Relaxed structures from a DFT study of interstitial Ni in Zn2SnO4 (P4122)

They can include metastable forms and reference structures, such as a clean host or a free molecule. Learned potentials proposed many of the starting structures, and made any amorphous part.

A periodic cell (NiO64Sn16Zn32, charge +4), relaxed in HSE06 with forces of up to 0.14 eV/Å left:
113
Lattice="6.133 6.133 -8.6148 6.133 -6.133 -8.6148 -6.133 6.133 -8.6148" pbc="T T T"
Zn 4.742 6.117 -23.688
O 4.543 3.215 -21.598
Zn 6.238 4.779 -21.643
O 7.828 3.171 -21.508
O 4.58 6.028 -21.515
Zn 4.563 7.685 -20.426
O 6.46 4.579 -19.632
Sn 7.706 3.014 -19.456
O 9.115 1.523 -19.305
O 6.235 1.604 -19.338
O 2.871 7.679 -19.25
O 2.894 1.626 -19.241
O 2.987 4.554 -19.155
Zn 4.949 4.681 -18.68
O 7.725 2.919 -17.373
Zn 6.224 1.319 -17.275
O 1.772 3.217 -17.254
O 4.361 5.948 -17.254
O 1.544 9.001 -17.288
O 1.542 0.122 -17.237
O 4.597 0.122 -17.221
Sn 3.07 1.405 -17.231
Sn 9.201 1.427 -17.232
O 4.366 3.214 -17.204
Ni 3.072 4.584 -17.229
O 1.78 5.948 -17.207
Sn 3.071 7.623 -17.226
O 10.665 0.041 -17.149
Zn 7.674 4.569 -16.182
Zn 1.174 4.654 -15.809
O 3.151 4.554 -15.307
O 9.291 1.522 -15.156
O 3.244 1.625 -15.22
O 6.077 1.598 -15.221
O 3.266 7.677 -15.203
Zn 4.799 -0.009 -15.106
O -0.097 1.605 -15.12
Sn 4.729 3.066 -15.09
O -0.07 7.669 -15.147
Sn -1.428 9.18 -15.055
Sn -1.567 3.018 -14.998
O 6.027 4.582 -15.045
Zn -1.535 6.168 -15.007
Zn 4.81 6.178 -15.018
O -0.068 10.683 -15.034
O -0.319 4.58 -14.825
Zn 1.561 1.567 -14.03
Zn 7.668 1.559 -13.991
Zn 1.574 7.681 -14.03
O 4.484 3.23 -13.075
O 4.628 -2.942 -13.043
Sn 3.138 -1.441 -12.961
Sn 9.224 -1.432 -12.979
O 4.625 -0.059 -13.02
O 4.531 6.043 -13.001
Zn 6.157 -1.397 -12.941
O 1.667 -0.056 -12.942
O -1.691 3.172 -12.947
O 1.594 3.214 -12.861
Sn 3.047 4.698 -12.868
Zn 6.113 4.734 -12.902
O 1.56 6.028 -12.936
O -1.662 6.077 -12.902
O 7.786 -2.902 -12.77
O 7.739 -0.089 -12.842
O 7.643 3.191 -12.804
Zn -0.098 4.781 -12.815
Zn 4.564 1.534 -11.864
Zn -1.554 7.7 -11.815
O 3.035 -1.616 -10.906
O 2.909 4.536 -10.853
Sn 7.541 -3.071 -10.754
O 6.245 -1.553 -10.796
Zn 1.544 0.034 -10.837
Zn 7.46 0.045 -10.824
Sn 1.433 3.047 -10.79
Sn 7.532 3.073 -10.752
O -3.254 4.54 -10.808
O 0.073 4.549 -10.809
O 6.165 4.556 -10.794
Zn 1.397 6.118 -10.769
O 0.076 1.534 -10.696
O 2.947 1.586 -10.686
O 6.175 1.565 -10.669
O 6.193 -4.536 -10.623
Zn 4.595 -1.567 -9.66
Zn -1.56 4.582 -9.715
Zn 4.543 4.568 -9.668
O 1.557 0.069 -8.691
O 1.611 2.925 -8.729
O 1.605 6.173 -8.693
Zn 6.048 -4.817 -8.569
Sn 3.069 1.421 -8.613
Zn 0.102 1.483 -8.614
Zn 6.034 1.486 -8.615
O -1.538 2.869 -8.558
O 4.547 -3.215 -8.466
O 4.583 0.068 -8.538
O 4.526 2.926 -8.501
Zn 1.593 4.566 -7.563
Zn -4.567 4.581 -7.514
O -0.037 1.564 -6.56
O 3.191 1.586 -6.541
Sn -1.395 3.069 -6.482
O -2.874 4.538 -6.421
O 3.229 4.537 -6.377
O -0.029 4.554 -6.435
O 3.103 -1.615 -6.322
Zn 1.573 1.533 -5.366
Sn 3 -1.44 -4.267
O 1.513 -0.058 -4.208
Zn -1.53 1.558 -3.24
Zn 1.34 -0.01 -2.122

A periodic cell (NiO64Sn16Zn32, charge +3, net moment 1 μB), relaxed in HSE06:
113
Lattice="6.133 6.133 -8.6148 6.133 -6.133 -8.6148 -6.133 6.133 -8.6148" pbc="T T T"
Zn 4.738 6.109 -23.689
O 4.561 3.195 -21.622
Sn 3.089 4.681 -21.565
Zn 6.228 4.761 -21.649
O 4.588 6.029 -21.559
O 7.815 3.165 -21.504
Zn 4.57 7.668 -20.446
O 6.435 4.573 -19.619
Sn 7.692 3.015 -19.449
O 2.984 4.547 -19.426
O 9.111 1.528 -19.301
O 2.906 1.618 -19.257
O 6.228 1.6 -19.333
O 2.882 7.671 -19.266
Zn 4.873 4.654 -18.729
O 7.721 2.912 -17.37
Zn 6.213 1.324 -17.267
O 1.773 3.211 -17.289
O 4.371 5.962 -17.26
O 1.552 8.998 -17.293
O 10.667 0.035 -17.158
O 1.552 0.127 -17.245
O 4.582 0.127 -17.221
Sn 3.067 1.437 -17.233
Sn 9.2 1.421 -17.233
O 4.362 3.21 -17.177
Ni 3.068 4.594 -17.233
O 1.763 5.962 -17.206
Sn 3.067 7.605 -17.232
Zn 7.659 4.557 -16.177
Zn 1.26 4.651 -15.739
O 9.29 1.528 -15.165
O 3.228 1.617 -15.209
O 6.063 1.595 -15.218
O -0.071 7.659 -15.153
O 3.253 7.671 -15.199
Zn 4.782 -0.012 -15.112
O -0.094 1.601 -15.133
Sn 4.709 3.065 -15.057
Sn -1.431 9.175 -15.068
O -0.064 10.675 -15.052
Sn -1.558 3.016 -15.016
O 3.151 4.546 -15.04
O 6.025 4.573 -15.031
Zn -1.525 6.156 -15.015
Zn 4.782 6.16 -14.995
O -0.3 4.574 -14.847
Zn 1.552 1.558 -14.022
Zn 7.66 1.551 -14.002
Zn 1.565 7.668 -14.02
O 4.616 -2.951 -13.049
Sn 3.132 -1.454 -12.962
Zn 6.16 -1.405 -12.964
O 4.615 -0.072 -13.023
O -1.68 3.165 -12.962
O 4.519 3.198 -13.025
O 4.541 6.041 -12.962
O 1.657 -0.072 -12.941
O 7.726 -0.091 -12.889
Sn 3.045 4.681 -12.9
Zn 6.107 4.727 -12.886
O 1.546 6.029 -12.906
O -1.655 6.061 -12.91
O 7.748 -2.935 -12.826
O 1.573 3.194 -12.844
O 7.652 3.182 -12.802
Zn -0.093 4.761 -12.817
Zn 4.573 1.524 -11.859
Zn -1.55 7.691 -11.83
O 3.026 -1.621 -10.906
Zn 7.485 0.027 -10.856
O 2.909 4.524 -10.861
Sn 7.558 -3.068 -10.794
O 6.242 -1.56 -10.82
Zn 1.527 0.023 -10.836
Sn 1.432 3.042 -10.783
Sn 7.539 3.057 -10.751
O -3.247 4.53 -10.815
O 0.066 4.542 -10.799
O 6.181 4.548 -10.779
Zn 1.397 6.109 -10.777
O 0.072 1.526 -10.698
O 6.189 1.543 -10.67
O 2.942 1.568 -10.686
O 6.205 -4.538 -10.633
Zn 4.608 -1.576 -9.674
Zn -1.565 4.58 -9.706
Zn 4.54 4.555 -9.677
O 1.558 0.053 -8.691
O 1.604 2.908 -8.725
O 1.6 6.168 -8.693
Zn 6.054 -4.809 -8.584
Zn 0.078 1.436 -8.619
Sn 3.067 1.409 -8.618
Zn 6.056 1.436 -8.617
O -1.55 2.865 -8.558
O 4.547 -3.221 -8.48
O 4.576 0.053 -8.546
O 4.53 2.908 -8.512
Zn 1.594 4.555 -7.559
Zn -4.566 4.581 -7.531
O -0.054 1.543 -6.566
O 3.193 1.568 -6.55
Sn -1.405 3.056 -6.486
O -0.046 4.548 -6.457
O -2.884 4.53 -6.421
O 3.225 4.524 -6.375
O 3.109 -1.621 -6.331
Zn 1.562 1.524 -5.378
Sn 3.003 -1.454 -4.274
O 1.52 -0.072 -4.214
Zn -1.526 1.55 -3.235
Zn 1.352 -0.013 -2.125

A periodic cell (NiO64Sn16Zn32, charge +2, net moment 2 μB), relaxed in HSE06 with forces of up to 0.26 eV/Å left:
113
Lattice="6.133 6.133 -8.6148 6.133 -6.133 -8.6148 -6.133 6.133 -8.6148" pbc="T T T"
Zn 4.737 6.11 -23.69
O 4.564 3.195 -21.621
Zn 6.218 4.761 -21.636
O 4.586 6.033 -21.555
O 7.807 3.169 -21.501
Sn 3.093 4.677 -21.531
Zn 4.567 7.673 -20.442
O 6.42 4.571 -19.604
Sn 7.687 3.015 -19.45
O 2.993 4.54 -19.39
O 9.11 1.53 -19.301
O 2.91 1.593 -19.271
O 6.236 1.592 -19.349
O 2.888 7.691 -19.274
Zn 4.907 4.667 -18.621
O 7.728 2.915 -17.372
O 1.554 0.108 -17.251
Zn 6.183 1.358 -17.269
O 1.678 3.083 -17.298
O 1.558 9.032 -17.3
O 10.678 0.043 -17.162
O 4.58 0.106 -17.215
Sn 3.068 1.435 -17.233
Sn 9.204 1.42 -17.229
O 4.457 3.082 -17.167
Ni 3.069 4.586 -17.232
O 1.659 6.092 -17.217
O 4.476 6.095 -17.249
Sn 3.065 7.615 -17.235
Zn 7.669 4.557 -16.175
Zn 1.222 4.654 -15.853
O 9.288 1.527 -15.16
O 3.225 1.592 -15.195
O 6.073 1.578 -15.188
O 3.249 7.691 -15.194
Zn 4.784 -0.015 -15.109
O -0.099 1.591 -15.117
Sn 4.71 3.05 -15.076
O 3.141 4.538 -15.077
O -0.081 7.665 -15.131
Sn -1.434 9.179 -15.074
O 9.355 -1.602 -14.971
Sn -1.554 3.01 -15.021
O 6.031 4.565 -15.04
Zn -1.522 6.159 -15.015
Zn 4.782 6.155 -15.037
O -0.066 10.678 -15.044
O -0.287 4.569 -14.863
Zn 7.66 1.538 -13.987
Zn 1.557 1.557 -14.023
Zn 1.568 7.67 -14.026
O 4.614 -2.951 -13.042
Sn 3.134 -1.457 -12.966
O 4.614 -0.074 -13.01
O -1.674 3.171 -12.968
O 4.516 3.199 -13.042
O 4.534 6.04 -12.991
Zn 6.163 -1.403 -12.947
O 1.654 -0.075 -12.935
O 7.733 -0.094 -12.859
Sn 3.041 4.676 -12.936
Zn 6.104 4.73 -12.904
O 1.549 6.033 -12.91
O -1.652 6.058 -12.916
O 7.751 -2.934 -12.808
O 1.57 3.195 -12.845
O 7.652 3.182 -12.807
Zn -0.083 4.761 -12.83
Zn 4.58 1.535 -11.862
Zn -1.554 7.69 -11.828
O 3.019 -1.619 -10.907
O 2.912 4.53 -10.881
Sn 7.557 -3.084 -10.774
O 6.238 -1.568 -10.811
Zn 1.524 0.026 -10.836
Zn 7.486 0.023 -10.812
Sn 1.436 3.045 -10.778
Sn 7.535 3.062 -10.752
O -3.247 4.537 -10.82
O 0.066 4.543 -10.808
O 6.173 4.551 -10.798
Zn 1.397 6.108 -10.776
O 6.194 -4.556 -10.662
O 0.082 1.532 -10.72
O 2.946 1.572 -10.689
O 6.184 1.552 -10.68
Zn 4.6 -1.574 -9.676
Zn -1.565 4.58 -9.7
Zn 4.544 4.557 -9.683
O 1.574 0.048 -8.696
O 1.596 2.911 -8.722
O 1.591 6.179 -8.69
Zn 6.083 -4.776 -8.582
Zn 0.032 1.377 -8.638
Sn 3.067 1.425 -8.619
Zn 6.103 1.376 -8.599
O 4.543 -3.216 -8.482
O 4.561 0.049 -8.54
O -1.557 2.898 -8.549
O 4.538 2.91 -8.514
Zn 1.591 4.559 -7.554
Zn -4.567 4.582 -7.536
O -0.05 1.552 -6.557
O 3.188 1.572 -6.548
Sn -1.399 3.064 -6.482
O -2.886 4.536 -6.415
O -0.037 4.553 -6.438
O 3.116 -1.62 -6.328
Zn 1.555 1.535 -5.375
Sn 2.998 -1.455 -4.268
O 1.52 -0.073 -4.227
Zn -1.528 1.538 -3.247
Zn 1.351 -0.015 -2.127

A periodic cell (NiO64Sn16Zn32, charge +1, net moment 1 μB), relaxed in HSE06:
113
Lattice="6.133 6.133 -8.6148 6.133 -6.133 -8.6148 -6.133 6.133 -8.6148" pbc="T T T"
Zn 4.748 6.178 -23.675
O 6.03 4.58 -23.649
O 4.521 3.217 -21.611
O 4.546 6.076 -21.59
O 7.688 3.202 -21.462
Zn 6.118 4.757 -21.533
O 2.934 4.534 -19.472
Sn 7.543 3.052 -19.398
O 6.181 4.55 -19.441
O 2.929 1.575 -19.285
O 6.192 1.557 -19.333
O 9.052 1.584 -19.296
O 2.951 7.716 -19.278
Zn 4.579 4.574 -18.287
O 1.582 0.061 -17.279
O 7.702 0.067 -17.281
O 1.597 2.872 -17.318
O 7.716 2.931 -17.334
O 1.797 6.023 -17.303
O 1.645 9.093 -17.313
O 4.577 0.056 -17.167
O 10.69 0.071 -17.171
Zn 0.003 1.366 -17.229
Sn 3.089 1.415 -17.228
Zn 6.138 1.38 -17.228
Sn 9.187 1.432 -17.23
O 4.603 6.201 -17.162
Sn 3.111 7.554 -17.22
Zn -0.002 8.021 -17.194
O 4.553 2.923 -17.112
Ni -0.02 5.716 -17.005
Zn 1.767 4.364 -16.075
O 3.215 1.588 -15.162
O 9.351 1.604 -15.172
O -0.065 4.639 -15.167
O 3.192 7.716 -15.17
Zn 4.754 -0.009 -15.059
O 6.085 1.542 -15.119
O -0.062 1.619 -15.129
Sn -1.435 3.107 -15.113
Zn 4.8 6.118 -15.07
O -0.12 7.768 -15.126
O 3.202 -1.58 -14.98
O 6.049 -1.58 -15.004
O 9.297 -1.555 -14.962
Sn 4.743 3.038 -15.044
O 6.097 4.539 -15.002
Zn -1.509 6.229 -14.978
Sn -1.508 9.252 -15.038
O 3.29 4.535 -14.94
Zn 7.715 1.547 -14.009
Zn 1.562 1.557 -13.993
Zn 1.541 7.689 -14.003
O 4.525 -2.926 -13
O -1.529 3.239 -13.044
O 4.578 3.187 -12.981
O -1.564 6.072 -12.962
O 4.583 6.057 -12.956
Sn 3.041 -1.436 -12.935
Zn 6.121 -1.385 -12.911
Sn 9.183 -1.422 -12.9
O 1.554 -0.065 -12.877
O 4.549 -0.076 -12.949
Sn -3.052 4.687 -12.916
Sn 3.096 4.693 -12.899
Zn 6.149 4.744 -12.91
Zn 0.014 4.763 -12.919
O 1.583 6.052 -12.894
O 7.701 -2.92 -12.817
O 7.693 -0.055 -12.848
O 1.592 3.225 -12.845
O 7.749 3.186 -12.829
Zn -1.532 1.576 -11.87
Zn 4.59 1.543 -11.814
Zn -1.568 7.703 -11.826
Zn 4.574 7.687 -11.843
O 2.868 -1.592 -10.893
O -3.171 4.541 -10.863
O 2.932 4.555 -10.855
Sn 7.578 -3.068 -10.761
O 6.2 -1.564 -10.796
Zn 1.344 -0.005 -10.765
Zn 7.556 0.016 -10.784
Sn 1.442 3.071 -10.778
Sn 7.626 3.071 -10.789
O 6.231 4.542 -10.797
O 0.082 4.566 -10.823
Zn 1.384 6.135 -10.773
O 6.206 -4.557 -10.718
O 0.072 1.588 -10.735
O 2.929 1.595 -10.665
O 6.227 1.586 -10.637
Zn 4.468 -1.706 -9.806
Zn -1.528 4.572 -9.682
Zn 4.574 4.626 -9.715
O 1.512 0.086 -8.671
O 1.566 2.942 -8.708
O 4.285 -0.113 -8.553
Zn -0.008 1.416 -8.613
Sn 3.012 1.435 -8.612
O 4.544 -3.239 -8.546
O -1.57 2.928 -8.511
O 4.481 2.97 -8.508
Zn 1.565 -1.545 -7.557
Zn -4.575 4.623 -7.498
Zn 1.524 4.584 -7.533
O -0.078 1.578 -6.487
O 3.171 1.607 -6.549
O 3.202 -1.573 -6.351
Sn -1.451 3.06 -6.443
Zn 1.523 1.56 -5.348
O 1.588 -0.078 -4.24
Zn 1.387 0.004 -2.148

A periodic cell (NiO64Sn16Zn32), relaxed in HSE06 with forces of up to 0.18 eV/Å left:
113
Lattice="6.133 6.133 -8.6148 6.133 -6.133 -8.6148 -6.133 6.133 -8.6148" pbc="T T T"
Zn 4.746 6.173 -23.665
O 6.041 4.602 -23.63
O 4.537 3.232 -21.623
O 4.552 6.07 -21.573
O 7.718 3.192 -21.453
Sn 3.062 4.705 -21.51
Zn 6.133 4.753 -21.533
O 2.929 4.517 -19.458
Sn 7.592 3.07 -19.395
O 6.213 4.557 -19.436
O 2.948 1.55 -19.315
O 6.219 1.578 -19.335
O 9.074 1.588 -19.287
O 2.931 7.77 -19.309
Zn 4.594 4.564 -18.314
O 1.489 6.389 -17.48
O 1.626 2.75 -17.377
O 7.729 0.072 -17.289
Sn 3.123 1.344 -17.264
O 7.718 2.927 -17.333
Sn 3.048 7.615 -17.256
O 1.564 9.119 -17.336
O 4.621 0.026 -17.182
O 10.701 0.09 -17.166
Zn 0.016 1.365 -17.211
Zn 6.164 1.378 -17.245
Sn 9.21 1.453 -17.231
O 4.508 6.2 -17.194
O 4.547 2.913 -17.117
Zn 2.052 4.158 -16.193
Ni 0.493 5.601 -16.188
Zn 1.541 10.714 -16.13
O 3.227 1.582 -15.187
O 9.328 1.584 -15.165
O 3.183 7.722 -15.198
Zn 4.754 -0.033 -15.065
O 6.111 1.506 -15.129
O -0.076 1.618 -15.114
Sn -1.491 3.082 -15.06
Zn 4.778 6.114 -15.093
O -0.14 7.766 -15.11
Sn -1.482 9.26 -15.069
O 3.202 -1.586 -14.981
O 9.308 -1.548 -14.963
Sn 4.793 3.005 -15.04
O 6.109 4.54 -15.025
Zn -1.605 6.243 -14.972
O 3.396 4.514 -14.93
O -0.272 4.644 -14.855
Zn 1.566 1.547 -14.003
Zn 7.716 1.552 -13.973
Zn 1.527 7.65 -14.036
O 4.541 -2.945 -13.026
O 4.557 -0.091 -12.975
O -1.633 3.203 -13.002
O 4.578 3.184 -12.993
O 4.566 6.063 -12.97
Sn 3.064 -1.458 -12.918
Zn 6.124 -1.425 -12.929
O 1.578 -0.077 -12.879
O 7.694 -0.076 -12.859
O 1.61 3.208 -12.851
Sn 3.093 4.683 -12.902
Zn -0.023 4.815 -12.883
Zn 6.13 4.758 -12.922
O -1.63 6.098 -12.921
O 1.601 6.059 -12.858
O 7.72 -2.93 -12.837
O 7.703 3.21 -12.831
Zn 4.537 1.546 -11.863
Zn -1.571 1.572 -11.848
Zn -1.549 7.726 -11.835
O 2.943 -1.585 -10.859
O 2.929 4.546 -10.856
O -3.212 4.563 -10.859
Sn 7.584 -3.094 -10.791
O 6.2 -1.606 -10.843
Zn 1.385 0 -10.78
Zn 7.424 0.028 -10.828
O 6.159 1.636 -10.768
Sn 1.428 3.07 -10.795
Sn 7.57 3.089 -10.781
O 0.074 4.571 -10.835
O 6.198 4.58 -10.822
Zn 1.411 6.142 -10.771
O 6.201 -4.565 -10.718
O 0.064 1.578 -10.735
O 2.901 1.593 -10.687
Zn 4.617 -1.53 -9.653
Zn -1.553 4.55 -9.719
Zn 4.575 4.622 -9.704
O 1.534 0.091 -8.68
Zn 6.034 1.622 -8.703
O 1.55 2.952 -8.729
O -4.544 6.164 -8.665
O 4.512 0.139 -8.579
Zn -0.041 1.384 -8.644
Sn 3.01 1.476 -8.622
O 4.537 -3.188 -8.502
O -1.588 2.933 -8.529
O 4.492 2.99 -8.519
Zn 1.555 -1.545 -7.568
Zn 1.542 4.588 -7.541
O 3.143 1.638 -6.557
O -0.092 1.563 -6.528
Sn -1.46 3.054 -6.465
O 3.139 -1.565 -6.356
O -0.076 4.534 -6.407
Zn 1.51 1.557 -5.373
Sn 3.044 -1.438 -4.297
O 1.554 -0.065 -4.254
Zn -1.553 1.554 -3.232
Zn 1.374 0.004 -2.153

A periodic cell (NiO64Sn16Zn32, charge +4, net moment 2 μB), relaxed in HSE06:
113
Lattice="6.133 6.133 -8.6148 6.133 -6.133 -8.6148 -6.133 6.133 -8.6148" pbc="T T T"
Zn 4.734 6.104 -23.693
O 4.547 3.162 -21.591
Zn 6.23 4.797 -21.623
O 4.58 6.031 -21.594
O 7.814 3.2 -21.491
Zn 4.555 7.62 -20.42
O 6.392 4.58 -19.581
Sn 7.727 3.073 -19.439
O 3.05 4.454 -19.438
O 9.086 1.538 -19.313
O 2.947 1.607 -19.252
O 6.123 1.753 -19.301
O 2.874 7.683 -19.258
Zn 4.859 3.729 -19.011
O 7.729 2.918 -17.363
O 1.845 3.241 -17.319
Ni 3.186 4.657 -17.319
O 1.818 5.95 -17.261
O 1.542 9.014 -17.288
O 10.652 0.032 -17.164
O 1.555 0.121 -17.248
O 4.584 0.135 -17.211
Zn 6.21 1.341 -17.227
Sn 3.06 1.435 -17.206
Sn 9.192 1.422 -17.24
O 4.408 3.176 -17.156
Sn 3.073 7.632 -17.213
O 4.406 6.062 -17.149
Zn 7.637 4.563 -16.177
Zn 1.301 4.589 -15.83
O 9.285 1.523 -15.175
O -0.08 1.603 -15.157
O 3.216 1.634 -15.186
O 6.055 1.603 -15.194
O 3.223 7.734 -15.173
Zn 4.782 -0.003 -15.093
Zn -1.513 6.133 -15.098
O -0.078 7.659 -15.147
Sn -1.429 9.179 -15.054
O 3.25 -1.562 -15.022
Sn -1.549 2.998 -15.04
Sn 4.703 3.075 -15.021
O 3.151 4.548 -15.01
O 6.036 4.571 -14.993
Zn 4.771 6.168 -15.033
O -0.067 10.676 -15.029
O -0.252 4.571 -14.857
Zn 7.656 1.528 -13.997
Zn 1.538 1.56 -14.022
Zn 1.563 7.704 -14.016
O 4.616 -2.917 -13.031
Sn 3.131 -1.415 -12.954
O 4.618 -0.044 -13.005
O -1.657 3.143 -12.98
O 4.486 3.221 -12.992
O 4.554 6.077 -12.968
Zn 6.154 -1.395 -12.946
Sn 9.215 -1.448 -12.946
O 7.729 -0.088 -12.853
O 1.647 -0.034 -12.907
Zn -0.041 4.656 -12.86
Sn 3.05 4.739 -12.903
Zn 6.107 4.755 -12.883
O -1.573 5.966 -12.932
O 1.523 6.064 -12.874
O 7.743 -2.937 -12.83
O 7.639 3.163 -12.804
O 1.493 3.265 -12.846
Zn -1.573 7.597 -11.889
Zn 4.559 1.539 -11.838
O 3.034 -1.576 -10.894
O 2.892 4.542 -10.866
O 0.036 4.6 -10.85
Sn 7.57 -3.074 -10.8
O 6.262 -1.556 -10.806
Zn 1.443 0.038 -10.801
Zn 7.469 0.047 -10.826
O -3.239 4.529 -10.838
O 6.186 4.562 -10.793
Zn 1.4 6.158 -10.789
O 0.063 1.58 -10.698
O 2.919 1.591 -10.678
O 6.173 1.561 -10.655
Sn 1.434 3.065 -10.749
Sn 7.535 3.059 -10.745
O 6.222 -4.545 -10.643
Zn 4.621 -1.565 -9.683
Zn -1.594 4.591 -9.682
Zn 4.54 4.557 -9.688
O 1.564 0.064 -8.676
O 1.58 2.923 -8.708
O 1.576 6.173 -8.724
Zn 6.049 -4.836 -8.607
Zn 0.015 1.365 -8.631
Sn 3.051 1.427 -8.61
Zn 6.045 1.493 -8.614
O 4.556 -3.222 -8.495
O 4.582 0.067 -8.549
O -1.555 2.91 -8.548
O 4.512 2.922 -8.502
Zn -4.566 4.583 -7.507
Zn 1.58 4.564 -7.547
O -0.061 1.561 -6.561
O 3.214 1.54 -6.527
Sn -1.407 3.078 -6.473
O 3.217 4.51 -6.366
O -0.045 4.569 -6.437
O 3.138 -1.621 -6.345
Zn 1.543 1.536 -5.391
Sn 2.992 -1.529 -4.295
O 1.588 -0.074 -4.225
Zn -1.52 1.582 -3.242
Zn 1.379 -0.017 -2.129

A periodic cell (NiO64Sn16Zn32, net moment 2 μB), relaxed in HSE06 with forces of up to 0.21 eV/Å left:
113
Lattice="6.133 6.133 -8.6148 6.133 -6.133 -8.6148 -6.133 6.133 -8.6148" pbc="T T T"
Zn 4.739 6.171 -23.674
O 6.051 4.602 -23.646
O 4.528 3.216 -21.629
O 4.545 6.073 -21.581
O 7.683 3.204 -21.459
Sn 3.05 4.709 -21.512
Zn 6.12 4.764 -21.532
Zn 4.57 7.683 -20.443
O 2.924 4.543 -19.455
Sn 7.555 3.066 -19.393
O 6.19 4.563 -19.439
O 2.94 1.57 -19.282
O 6.208 1.571 -19.317
O 9.066 1.601 -19.294
O 2.916 7.684 -19.259
Zn 4.586 4.568 -18.297
O 1.588 0.063 -17.288
O 7.717 0.083 -17.279
O 1.615 2.881 -17.337
O 7.73 2.948 -17.325
O 1.578 9.067 -17.318
O 4.585 0.053 -17.166
O 10.694 0.087 -17.176
Zn 0.011 1.369 -17.23
Sn 3.099 1.412 -17.218
Zn 6.147 1.38 -17.222
Sn 9.203 1.455 -17.232
O 1.549 6.144 -17.211
O 4.541 6.186 -17.161
Sn 3.045 7.546 -17.2
O 4.564 2.923 -17.119
Ni -0.319 5.515 -16.591
Zn 1.815 4.408 -16.141
O 3.22 1.591 -15.158
O 9.352 1.617 -15.166
O 3.186 7.71 -15.157
Zn 4.755 -0.009 -15.064
O 6.093 1.539 -15.121
O -0.06 1.57 -15.132
Sn 4.754 3.038 -15.05
Sn -1.408 3.078 -15.074
Zn 4.792 6.115 -15.068
O -0.117 7.775 -15.118
Sn -1.476 9.285 -15.079
O 3.198 -1.586 -14.999
O 9.308 -1.545 -14.969
O 0.085 4.468 -15.023
O 3.308 4.546 -14.953
O 6.116 4.542 -15.008
Zn -1.547 6.367 -14.766
Zn 7.712 1.536 -13.996
Zn 1.565 1.565 -13.996
Zn 1.544 7.692 -13.995
O 4.525 -2.932 -13.018
Sn 3.035 -1.441 -12.955
O 4.544 -0.084 -12.966
O -1.55 3.212 -13.014
O 4.577 3.193 -12.993
O 4.589 6.059 -12.962
Zn 6.126 -1.393 -12.935
O 1.556 -0.062 -12.881
O 7.691 -0.067 -12.851
Sn -3.047 4.665 -12.898
Zn 0.038 4.742 -12.909
Sn 3.098 4.694 -12.9
Zn 6.154 4.749 -12.915
O -1.55 6.058 -12.862
O 1.59 6.061 -12.878
O 7.727 -2.94 -12.838
O 1.596 3.221 -12.832
O 7.754 3.19 -12.839
Zn 4.565 1.534 -11.824
Zn -1.552 7.739 -11.792
O 2.876 -1.588 -10.907
O 6.215 -1.602 -10.857
O 2.928 4.567 -10.855
Sn 7.588 -3.086 -10.785
Zn 1.367 0.011 -10.781
Sn 1.422 3.08 -10.771
Sn 7.609 3.066 -10.787
O -3.18 4.529 -10.849
O 0.075 4.576 -10.813
O 6.229 4.555 -10.819
Zn 1.399 6.141 -10.768
O 6.212 -4.569 -10.721
Zn 7.479 -0.009 -10.745
O 0.054 1.582 -10.712
O 2.886 1.619 -10.706
O 6.221 1.598 -10.714
Zn 4.519 -1.686 -9.879
Zn -1.538 4.562 -9.672
Zn 4.58 4.632 -9.723
O 4.474 0.132 -8.974
O 1.554 0.084 -8.666
Zn 6.089 1.699 -8.66
O 1.563 2.95 -8.707
Zn -0.028 1.386 -8.625
Sn 3.022 1.47 -8.645
O 4.553 -3.191 -8.53
O -1.601 2.909 -8.518
O 4.51 2.981 -8.527
Zn 1.591 -1.541 -7.541
Zn -4.581 4.599 -7.529
Zn 1.533 4.594 -7.54
O 3.186 1.611 -6.573
O -0.078 1.566 -6.512
Sn -1.454 3.052 -6.462
O 3.292 -1.504 -6.363
O -0.082 4.545 -6.403
Zn 1.521 1.554 -5.371
O 1.609 -0.08 -4.256
Zn -1.554 1.554 -3.236
Zn 1.395 -0.005 -2.151
